According to DFT-LDA, Ca4Ag3AuPb8 in I-42m has an average DOS within approximately ±0.4 eV of the Fermi level of 0.475 states/eV per atom. According to r2SCAN+D3(BJ)+SOC, the (100) surface of Ga2BAs2Sb in Imm2 (7.8 Å film) (remark: doubtful: it includes the strain energy of another functional's geometry) has a surface energy σ of 0.9 J/m². According to DFT (PBEsol), a neutral Mg vacancy (next to 4 Ag and 10 Mg) in Mg6Ag2Ga in P-3m1 (36-atom cell, from the pure elements) (remark: doubtful) has an E<sub>form</sub> of 0.2 eV. At the HSE06 hybrid DFT level, a (101) slab of Sc<sub>3</sub>Rh<sub>2</sub>Al in P4/mmm (thickness t = 12.3 Å) (remark: doubtful) shows an average DOS within approximately ±0.2 eV of the Fermi level of 0.451 states/eV per atom.